Calculated properties

dinickel trioxide [R-3, rhombohedral] by r2SCANh → theoretical E_gap 1.85 eV
GeSb2Te5 [Pnma, orthorhombic] by r2SCAN+rVV10 → crystallographic density Dx 5.32 g/cc, atomization energy per atom 2.79 eV/atom
Y2Cu3O6 [C2/m, monoclinic] by r2SCAN+U, with faces that a learned potential relaxed and DFT didn't → energy of formation of a 5 nm nanocrystal based on surface slabs optimised with an ML potential instead of DFT -2.050 eV/atom
Ni3Te (10-10) [P63/mmc, hexagonal] by r2SCAN+rVV10 → surface energy per unit area 0.85 J/m^2
TaW8 [I4/mmm, tetragonal] by revTPSS → net spin moment 0.00 μB per atom
RbWO3 (100) [Pm-3m, cubic] by r2SCAN meta-GGA → surface energy per unit area 0.89 J/m^2
MgTe [P4/nmm] by r2SCAN+rVV10 → bulk modulus 18 GPa
HgAl2SiO6 (11-1) [C2, monoclinic] by r2SCAN meta-GGA (remark: may be polar) → surface energy per unit area 1.03 J/m^2
Ca3GaO [Pm-3m, cubic], spin-paired calculation by r2SCAN meta-GGA → ΔEf -1.51 eV/atom
Sr2Ir3O9 [Cmcm, orthorhombic] by SCAN → ΔEf -1.59 eV/atom
Be8Se9 [Cm] by r2SCAN+rVV10, with faces that a learned potential relaxed and DFT didn't → energy of formation of a 5 nm nanocrystal based on surface slabs optimised with an ML potential instead of DFT -0.753 eV/atom
NbW2B [P42/n], (110) surface by r2SCAN meta-GGA → vacuum work function 3.85 eV
La2ScGaO6 [P21/c, monoclinic] by r2SCAN meta-GGA → elastic modulus (E) 218 GPa
(NO2)8(IF6)(PF6)7 [Pm, monoclinic], spin-paired calculation by HSE06+D3 → ΔEf -1.79 eV/atom
BaMgSbF [P4/nmm] by r2SCAN+rVV10 → ΔEf -2.23 eV/atom
K2NbF7 [P21/c] by HSE06 hybrid DFT → theoretical lowest direct bandgap 6.96 eV
HfTi2N3 (203) [Pnma, orthorhombic] by r2SCAN meta-GGA → surface energy per unit area 1.53 J/m^2
Cd2AlTaO6 [P21/c] by an optimally tuned hybrid with spin-orbit coupling → theoretical E_gap 4.64 eV
CdSc4Hf(AsO4)6 (010) [Cm, monoclinic] by r2SCAN meta-GGA → E_vac − E_VBM 7.91 eV
Sr2LaAlO5 [P21/c, monoclinic] by HSE06 hybrid DFT → cell volume per atom 14.7 Å³ per atom
4H-GaN [P63mc] by HSE06 hybrid DFT → ΔEf -0.56 eV/atom
CdAl3SnAs5 [C222] by r2SCAN+rVV10 → ΔEf -0.39 eV/atom
lead hafnium oxide [R-3c, rhombohedral] by r2SCAN+U (remark: with spin-orbit coupling) → formation energy with respect to competing phases 49 meV/atom
La11TcTe11S6I [Cm] by r2SCANh → crystallographic density Dx 5.69 g/cc, formation energy with respect to competing phases 130 meV/atom
AcO [F-43m, cubic] by r2SCAN+rVV10 → net spin moment 0.00 μB per atom
Zr2Se [Pnnm, orthorhombic] by r2SCAN meta-GGA → net spin moment 0.00 μB per atom
Al3VO6 [C2, monoclinic] by r2SCAN+U → elastic shear modulus 144 GPa, elastic modulus (E) 362 GPa
gold [P63/mmc, hexagonal] by r2SCAN+rVV10 → bulk modulus 117 GPa [experiment: Au (fcc, Fm-3m): bulk modulus 167 GPa (298 K)]
Mg2SnSiP4 [I-4] by r2SCAN+rVV10 → vertical energy gap from the conduction band edge to the next band up 0.56 eV, smallest separation ΔE_min to the next band for near-edge hole states 0.02 eV, smallest principal effective mass of holes 0.66 m₀, highest hole effective mass in any crystal direction 0.81 m₀, energy separation between the VBM and the opposite-spin valence band edge 0.00 eV, vertical energy spacing from the valence band edge to the next band below 0.08 eV
Mg5Pd2Pt4Tl [P4/mmm] by DFT (PBEsol) → cell volume per atom 15.8 Å³ per atom
TiWTc2 [Fm-3m, cubic] by r2SCAN meta-GGA → bulk modulus 276 GPa
Ga7TcSi8O28 [P1, triclinic] by r2SCAN meta-GGA → formation energy with respect to competing phases 70 meV/atom